First-principles data

rev-vdW-DF2 run on 4H-SiC(0001), with one OH on each top Si atom, ordered monolayer of the aminosilane C11H19NSi (O-H* + R-SiMe2(NMe2) → O-SiMe2R* + HNMe2, R = benzyl), 3.05 molecules per nm², 2 per cell (remark: on the hexagonally stacked one of this polytype's two terraces) finished: mean number of surface anchoring bonds = 1 per molecule, avg. bond length, adsorbate Si to substrate O = 1.68 Å
PBE0-D3(BJ)//ωB97X-D3(BJ) run on gas-phase ligand-exchange reaction Hf(CH3)Cl3 + Al(CH3)3 → Hf(CH3)2Cl2 + Al(CH3)2Cl (remark: not checked against measurements) finished: enthalpy change of the reaction at 298 K = 24.5 kJ/mol
transition-state theory with Eckart tunneling on ωB97M-V//ωB97X-D3(BJ) run on vapor-phase oxidative addition (OA) step RhCl(PF3) + CH3OH → RhH(CH3O)Cl(PF3) (remark: this method missed its lab check on rates; needs a change of spin, so may be far slower; another path, which needs no crossing of spins, may set the rate; may be far slower at low pressure) finished: log10 k (k in cm³ molecule⁻¹ s⁻¹, 100 °C, singlet path, high-pressure limit) = -19.0, log10 k (k in cm³ molecule⁻¹ s⁻¹, 200 °C, singlet path, high-pressure limit) = -18.2, log10 k (k in cm³ molecule⁻¹ s⁻¹, 300 °C, singlet path, high-pressure limit) = -17.6, log10 k (k in cm³ molecule⁻¹ s⁻¹, 400 °C, singlet path, high-pressure limit) = -17.1
RPBE on rescaled rev-vdW-DF2 geometries run on H in place of one Ti atom 2.2 Å below the TiN(100) surface, H sits at the side of the vacancy, whose formation is included (remark: the same calculation in rev-vdW-DF2 missed its lab check on pure metals) finished: substitution energy of H for Ti, H from gaseous ½ H2, Ti returned to solid Ti = 2.87 eV
RPBE//r²SCAN+rVV10 run on initially bare rutile GeO2(110), after replacing 5.6 O per nm² by S, reaction O(surface) + 1/2 S2(g) → S(surface) + 1/2 O2(g), 1.07 nm² surface cell (remark: not checked against measurements; a rebuilt layer, which a real surface needn't reach; sensitive to the slab's thickness) finished: cumulative average reaction energy up to this coverage, starting from zero = 1.61 eV
harmonic transition-state theory on r²SCAN+rVV10//rev-vdW-DF2 run on dissociation of adsorbed NbCl5 into adsorbed NbCl4 and adsorbed Cl on the Si-terminated (10-12) surface of NbSi2 precovered with 7.8 Cl per nm², surface cell area 1.53 nm² (remark: the same calculation in rev-vdW-DF2 missed its lab check on clean surfaces' barriers; the surface itself rearranges; the layer has a lower arrangement that the search missed; the saddle has no imaginary mode on a rigid slab; the layer rearranges into a higher form than its reference, and a lower one may exist; may be too fast, as any rise to the separated fragments isn't counted) finished: log10 k_fwd (s⁻¹) at 200 °C = -16.8, log10 k_fwd (s⁻¹) at 300 °C = -12.1, log10 k_fwd (s⁻¹) at 400 °C = -8.9
HSE06-D3(BJ)//r²SCAN+rVV10 run on α-cristobalite SiO2(101) with 4.9 Cl per nm², etch step (*O)2SiCl2 + HCl(g) + H2O(g) → (*O)SiCl3 + *OH + H2O(g) (HCl breaking the Si-O back bond, with H2O as the proton's relay; once the site has reacted with 1 HCl), 1.63 nm² cell (remark: not checked against measurements) finished: E(slab with both reactants co-adsorbed) − E(slab) − ΣE(isolated molecules) = -0.61 eV, energy of the separated products relative to the separated reactants = 0.80 eV, reaction energy from separated reactants to separated products at the most favorable site found = -0.01 eV, ΔE_rxn from isolated reactants to adsorbed products (before desorption) = 0.28 eV
PBE0-D3(BJ)/SMD//B3LYP-D4 run on Zr-O bond breaking by H2PO4⁻(aq) in ZrO2 modeled as a Zr(OH)3-OZr(OH)3 cluster, 1 M etchant, 3 more waters treated explicitly, bond from the metal to the incoming group forms first (remark: this method missed its lab check; in ωB97M-V/SMD it lies below a neighboring minimum, so is no barrier from that side; includes the metal's uptake of water; the metal may hold too few waters; forms with a further bridge, which can be much lower, were left out) finished: ΔG of TS2 vs. separated reactants (H transfer, 25 °C) = -73.8 kJ/mol